Computed values

a B monomer on Ta(110) was studied in r2SCAN+rVV10 (remark: this method missed its lab check on barriers), where its activation energy for adatom hopping along the easiest direction equals 1.075 eV.
a single Al adatom on Cu(100) under 1.5% of biaxial compression was studied in DFT-PBEsol (remark: not checked against measurements), where its activation energy for adatom hopping along the easiest direction equals 0.540 eV and its energy barrier for the exchange mechanism with a surface atom equals 0.845 eV.